First-principles data

| crystal | system | theory | remark | result |
|---|---|---|---|---|
| gaseous Ga(O)H | name: hydridooxogallium | binary-encounter-Bethe (BEB) theory on G0W0 levels//ωB97X-D3(BJ) | not checked against measurements | electron energy at the peak of the ionization cross section 83 eV |
| bare Co(0001) surface | etch step CF4(g) → CF3 (near the surface, with no covalent bond to it) + F (on 3 Co) (CF4 breaking its C-F bond), 0.84 nm² supercell | r²SCAN+rVV10 | - | F-C distance at the transition state (a bond that the reaction breaks) 1.89 Å; lower bound on the transition state's imaginary frequency 431 cm-1 |
| the gas-phase protolysis Hf(NH2)I3 + NH3 → Hf(NH2)2I2 + HI | - | r²SCAN-D4//ωB97X-D3(BJ) | the same calculation in ωB97M-V missed its lab check on transition metals' reaction enthalpies | reaction enthalpy at 298 K 65.8 kJ/mol |
| cell of 16 SrO formula units in the NaCl structure with 2 Be substituting for Sr | single SQS, zero stress, space group P$\bar{1}$, pseudocubic axes a ≤ b ≤ c | DFT-PBEsol | not checked against measurements | lattice constant a 5.075 Å; lattice constant b 5.081 Å; lattice constant c 5.094 Å; volume per formula unit 32.77 Å³; largest deviation of a cell angle from 90° 2.8 degrees |